{"formula": "Pd6LaCa", "sg": "P-6m2", "xc": "r²SCAN", "mean atoms-in-molecules (AIM) charge on Ca [e]": 1.35, "mean atoms-in-molecules (AIM) charge on La [e]": 1.48, "mean atoms-in-molecules (AIM) charge on Pd [e]": -0.47}